First-principles data

orthorhombic titanium nitride bromide (TiNBr) [No. 29]
functional: derived from G0W0 with the Bethe-Salpeter equation (from r2SCAN)
calculated mismatch between the optical gap and 3.1 eV: 0.09 eV

Cs2CaH4 [I4/mmm]
functional: derived from G0W0 with the Bethe-Salpeter equation (from r2SCAN)
calculated mismatch between the optical gap and 3.1 eV: 1.66 eV